DFT (PBEsol) run on NiPd3Co4 (C222) finished: lowest zone-centre optic mode frequency (negative when imaginary) = 83.93 1/cm
DFT (PBEsol) run on In3Al3P2As4 (P3m1) finished: lowest zone-centre optic mode frequency (negative when imaginary) = 31.40 1/cm
DFT (r2SCAN) run on Ba2FeAgO6 (Fm-3m) (remark: not the ground state) finished: lowest zone-centre optic mode frequency (negative when imaginary) = 113.4 1/cm
r2SCAN+rVV10 run on NbF4 (niobium tetrafluoride) (I4/mmm), +1% strain applied along the [100] axis finished: lowest zone-centre optic mode frequency (negative when imaginary) = 68.10 1/cm
DFT (PBEsol) run on Ta5V (Cmmm), +2.25% biaxial strain parallel to (010) finished: lowest zone-centre optic mode frequency (negative when imaginary) = 79.98 1/cm
DFT (PBEsol) run on In2AlGaP2Sb2 (Cm), -1.6% biaxial strain parallel to (010) finished: lowest zone-centre optic mode frequency (negative when imaginary) = 36.54 1/cm
DFT (r2SCAN) run on Li2NbBiO6 (R-3) finished: lowest zone-centre optic mode frequency (negative when imaginary) = 120.8 1/cm, Tr(κL)/3 at 300 K = 5.158 W/m-K, 300 K lattice thermal conductivity (LTC) transverse to the c axis = 4.897 W/m-K, c-axis lattice thermal conductivity at 300 K = 5.679 W/m-K, mean κ_lat of the monoisotopic crystal at T = 300 K = 5.164 W/m-K
PET-MAD-S 1.6 (machine-learned potential) run on chalcopyrite silver indium telluride, at p = 0.5 GPa finished: lowest zone-centre optic mode frequency (negative when imaginary) = 23.82 1/cm
HISS run on Ti2Hg (I4/mmm) finished: lowest zone-centre optic mode frequency (negative when imaginary) = 92.85 1/cm
DFT (PBEsol) run on Au5Li (P4/mmm) finished: lowest zone-centre optic mode frequency (negative when imaginary) = 37.46 1/cm
DFT (r2SCAN) run on AlBP2 (P-4m2) finished: lowest zone-centre optic mode frequency (negative when imaginary) = 203.6 1/cm
DFT (PBEsol) run on LuPO4 (P4/nbm) finished: lowest zone-centre optic mode frequency (negative when imaginary) = 102.2 1/cm
DFT (r2SCAN) run on wurtzite zinc oxide (P63mc), +1% strain applied along the [1-100] axis finished: lowest zone-centre optic mode frequency (negative when imaginary) = 92.00 1/cm, Tr(κL)/3 at 300 K = 48.79 W/m-K, 300 K lattice thermal conductivity (LTC) transverse to the c axis = 47.42 W/m-K, c-axis lattice thermal conductivity at 300 K = 51.55 W/m-K, mean κ_lat of the monoisotopic crystal at T = 300 K = 54.12 W/m-K; vs measured: unstrained ZnO (P63mc): thermal conductivity 54 W/(m K) (single crystal, along c, 300 K); unstrained ZnO (hexagonal, P63mc): thermal conductivity 54 W/(m K) (300 K, mean over crystal axes); unstrained ZnO (wurtzite, P63mc): thermal conductivity 60 W/(m K) (in the basal plane)
DFT (PBEsol) run on MgCdGe2As4 (I-4), at 1 GPa finished: lowest zone-centre optic mode frequency (negative when imaginary) = 47.15 1/cm
DFT (PBEsol) run on Ta2WTi2C5 (P3m1) finished: lowest zone-centre optic mode frequency (negative when imaginary) = 34.32 1/cm
PET-OMAD-S (machine-learned potential) run on RbMgAuSe2 (Cmme) finished: lowest zone-centre optic mode frequency (negative when imaginary) = 29.16 1/cm
DFT (r2SCAN) run on NaIBr6 (R-3) finished: lowest zone-centre optic mode frequency (negative when imaginary) = 43.69 1/cm, one-third of the trace of the high-frequency dielectric tensor = 4.739, orientationally averaged refractive index in the long-wavelength limit = 2.177
DFT (PBEsol) run on Ir5Pt (P4/mmm) finished: lowest zone-centre optic mode frequency (negative when imaginary) = 74.77 1/cm, ab-plane electron-phonon resistivity at 300 K = 6.502 micro-ohm cm, phonon contribution to the c-axis resistivity at 300 K = 8.185 micro-ohm cm, e-ph coupling constant = 0.429, electronic mean free path ℓ at 300 K = 6.935 nm
DFT (r2SCAN) run on Ba2ScFeO6 (Fm-3m) (remark: not the ground state) finished: lowest zone-centre optic mode frequency (negative when imaginary) = 133.8 1/cm
r2SCAN+D3(BJ) run on Na2PdH6 (Fm-3m) finished: lowest zone-centre optic mode frequency (negative when imaginary) = 154.2 1/cm, one-third of the trace of the high-frequency dielectric tensor = 3.393, orientationally averaged refractive index in the long-wavelength limit = 1.842, refractive index difference ne − no = 0.000
DFT (r2SCAN) run on La3As2Se (Immm) finished: lowest zone-centre optic mode frequency (negative when imaginary) = 87.86 1/cm
DFT (r2SCAN) run on RhSn2 (Fm-3m), +2% biaxial strain parallel to (001) finished: lowest zone-centre optic mode frequency (negative when imaginary) = 127.1 1/cm
DFT (r2SCAN) run on Na2Ga2OSe3 (C2), +1% uniaxial strain along [010], other dimensions held finished: lowest zone-centre optic mode frequency (negative when imaginary) = 61.18 1/cm, one-third of the trace of the high-frequency dielectric tensor = 4.706, orientationally averaged refractive index in the long-wavelength limit = 2.169
DFT (r2SCAN) run on YIn2GaN4 (P-42m), at the lattice parameters of YScIn2N4 finished: lowest zone-centre optic mode frequency (negative when imaginary) = 122.3 1/cm